Computed values

| formula | space group | system | theory | remark | isotropic hyperfine coupling constant of ¹⁷⁷Hf [MHz] | ¹⁷⁷Hf anisotropic hyperfine parameter b (A∥ = a + 2b) [MHz] |
|---|---|---|---|---|---|---|
| monoclinic HfO2 | P21/c | Sn on Hf's site next to interstitial O, charge -1, spin 1/2, about C1 symmetry, nucleus: Hf with 8 O at 2.06 to 2.32 Å, 2.1 Å from the atom with the most spin | DD-PBE0 on HSE06 geometries | this charge is never the stable one; the isotropic part lacks core polarization | -25.8 | -0.58 |